Simulation summary

Calculations on the intermediate formed during Mo–O scission of the MoO3 model cluster MoO2(OH)-OMoO2OH by aqueous HF (1 further explicit water, etchant at 1 mol/L, a path on which the metal first binds the new group; at this point: with the bond whole and a new group other than water on the metal) with B3LYP-D4/C-PCM yield a molybdenum–oxygen separation along the bond to the leaving group of 1.944 angstrom, an interatomic distance between Mo and F in the new bond of 1.914 angstrom and an angle between the newly formed bond and the leaving-group bond of 151 degrees.